Simulation summary

When the (0001) hexagonal Sc3Zr surface [P63/mmc] (film thickness 10.1 Å) is calculated with HSE06 hybrid DFT, the calculated band gap is 0.00 eV. When the (100) surface of Ti2Mo3Si4 [P21/c] (12.3 Å film) is calculated with DFT (PBEsol), the surface energy is 2.12 J/m². We ran DFT-LDA on an In_Sn center in rhombohedral TlSnCl3 (thallium trichlorostannate) [R-3] (1 of 6 replaced) and found that its net spin moment of the cell is 1 μB and its largest spin moment on one atom is 0.251 μB. We ran SevenNet-0 (machine-learned potential) on the (110) monoclinic WPt3Ni surface [C2/c] (film thickness 8.4 Å) and found that its surface energy is 1.94 J/m². We ran PET-MAD-S 1.6 (machine-learned potential) on orthorhombic ordered MgSe0.5S0.5 [Fmm2] and found that its volume is 30.8 Å³ per atom. When the (001) monoclinic Y2Hf2N3 surface [C2/m] (film thickness 16.4 Å) is calculated with DFT (PBEsol), the work function is 3.71 eV. We ran DFT (PBEsol) on a S_O center in double perovskite barium ytterbium niobate (1 of 18 replaced) and found that its substitution energy is 3.60 eV. We ran PET-OMat-S (machine-learned potential) on rhombohedral La2BiS [R-3m] and found that its shear modulus (Hill average) is 31.31 GPa, its Young's modulus (Hill average) is 80.02 GPa, its elastic constant C11 is 98.86 GPa, its elastic constant C12 is 34.03 GPa, its elastic constant C13 is 46.96 GPa and its elastic constant C33 is 86.51 GPa. We ran MACE-MPA-0+D3(BJ) (machine-learned potential) on orthorhombic ordered In0.6Ga0.4As0.2Sb0.8 [Imm2] and found that its elastic Debye temperature is 203.2 K. When the (100) CrB-type YGe surface (film thickness 6.4 Å) is calculated with HSE06 hybrid DFT, the calculated band gap is 0.00 eV. When bulk YGe (Cmcm) is measured, the band gap is 0 eV (metallic, no gap). When V2Fe3Si [P63/mmc] is calculated with DFT-LDA, the density of states within about 0.4 eV of the Fermi level is 1.319 states/eV per atom, the spin polarisation near the Fermi level is -4.01 % and the largest spin moment on one atom is 1.329 μB. When triclinic Na3Fe3Se6H2O22 [P1] (short dopant–dopant distance) is calculated with DFT (PBEsol) (remark: doubtful), the interaction energy of the pair (negative for attraction) is -0.002 eV. When rhombohedral BaNi2Ge [R-3m] is calculated with DFT (PBEsol), the elastic Debye temperature is 253.3 K. We ran r2SCAN meta-GGA on a sheet of NiBi2F8 and found that its electron affinity is 5.04 eV. When the (100) tetragonal Cs4PtO4 surface [I4/m] (film thickness 8.5 Å) is calculated with r2SCAN meta-GGA, the ionization energy is 1.89 eV. We ran DFT-LDA on an In_Rh center in hexagonal WRh3 [P63/mmc] (1 of 18 replaced) (remark: doubtful: the average over energy may be far from the value at the Fermi level itself, and can even change the other way) and found that its density of states within about 0.4 eV of the Fermi level is 0.717 states/eV per atom. We ran DFT (PBEsol) on the (100) tetragonal TiNiGe2 surface [P4/nmm] (film thickness 5.5 Å) and found that its surface energy is 1.89 J/m². We ran HSE06 hybrid DFT on a neutral N_i center in trigonal HfTa3Nb2N6 [P3m1] (48-atom supercell) and found that its density of states within about 0.4 eV of the Fermi level is 0.160 states/eV per atom. We ran r2SCAN meta-GGA on monoclinic Y3Ga2Ge2 [C2/m] and found that its volume is 22.1 Å³ per atom. We ran HSE06 hybrid DFT on a Mo_Zr center (7-fold site) in monoclinic Zr3CoSi3 [C2/m] (1 of 18 replaced) and found that its density of states within about 0.4 eV of the Fermi level is 0.375 states/eV per atom. We ran r2SCAN meta-GGA on the (100) tetragonal CaRhSiN surface [P4/nmm] (film thickness 3.9 Å) and found that its mean distance to the nearest neighbour is 1.987 Å, its distance between the film's outermost nuclei is 1.993 Å and its shortest distance between two atoms is 1.673 Å. We ran HISS on BaSrCdPBi [Cmc21] and found that its calculated band gap is 0.79 eV. We ran DFT (PBEsol) on the (010) monoclinic Bi3TeSe3 surface [P21/m] (film thickness 10.1 Å) and found that its surface energy is 0.31 J/m². We ran HSE06 hybrid DFT on a neutral V_Mg center in tetragonal Ca4Mg [I4/m] (25-atom supercell, Ca-rich conditions) (remark: doubtful: it includes the strain energy of another functional's geometry) and found that its formation energy is 0.59 eV.